formula  space group  system  functional  average volume per atom [Å³ per atom]
CdHOBr  P63mc  -  r2SCAN meta-GGA  16.4
Sr<sub>2</sub>Hg<sub>2</sub>PAs  P-6m2  -  r2SCAN meta-GGA  26.5
NiCuTe  F-43m  -  optB86b-vdW  16.7
BaLa<sub>2</sub>O<sub>3</sub>  P-3m1  -  HSEsol+SOC  17.5
PdNi2InSb  P3m1  at 2.5 GPa  r²SCAN+rVV10  15.9
MgCd<sub>2</sub>Hg<sub>2</sub>Te<sub>5</sub>  R3m  (0001) in-plane biaxial strain of -1%  r2SCAN meta-GGA  34.6
CaZr2Ru2  I4/mmm  -  HSE06 hybrid DFT  21.9
Ba<sub>4</sub>SeTe<sub>3</sub>  Pmmm  -  MACE-MPA-0 (machine-learned potential)  42.6